Calculated properties

r²SCAN predicts that the (11-1) facet of Ag3F8 [P21/c] (top layer half a layer of F, then F, Ag, half a layer of F and F) has a sphere-integrated magnetic moment of the topmost silver atoms of 0.00 μ_B. HSE06 predicts that the (11-1) facet of AgInSeS [Cc] (top layer Ag, then S, from the bulk band edges) has a VBM depth below vacuum of 6.0 eV.